First-principles data

Within r²SCAN, N on O's site next to a vacancy of O in monoclinic HfO2 [P21/c] (charge -1, on the O site with 4 Hf at 2.14 to 2.25 Å) is found to have a Hf Bader charge (mean of 2 atoms, 1.7 Å from defect centre) of 2.38 e, an O Bader charge (mean of 2 atoms, 2.8 Å from defect centre) of -1.31 e, a net Bader charge of one oxygen atom located 2.9 Å from the centre of the defect of -1.37 e, a q_Bader(Hf) for one atom 2.9 Å from the defect center (lower of 2 distinct values at this distance) of 2.01 e, a Hf QTAIM charge (single atom, 2.9 Å from the defect centre, higher-valued of 2 site types there) of 2.60 e and an O Bader charge (mean of 2 atoms, 3.0 Å from defect centre) of -1.36 e.